Q: What does r²SCAN give for PGaSO6 (P312, trigonal)?
A: The enthalpy of formation is -0.92 eV per atom.

Task: estimate the LDA result for Hf2S (P6_3/mmc, hexagonal) (-1.2% biaxial strain in the (10-10) plane).
Answer: V/N 18.2 Å³/atom